First-principles data

Q: What does DD-PBE0 on HSE06 geometries give for the vacancy-H pair (V_Ge–Hᵢ) in diamond-cubic germanium [Fd3̄m, no. 227] (at the measured lattice, charge 0, spin 1/2, about Cs symmetry, nucleus: Ge with 3 Ge at 2.46 to 2.55 Å and 1 H at 2.72 Å, 3.57 Å from the atom with the most spin, mean of 2 alike) (remark: probably depends on the cell's size; sensitive to the k-mesh; the isotropic part lacks core polarization)?
A: The isotropic ⁷³Ge hyperfine constant is -27.7 MHz and the ⁷³Ge axial hyperfine parameter b (defined by A∥ = a + 2b) is -1.81 MHz.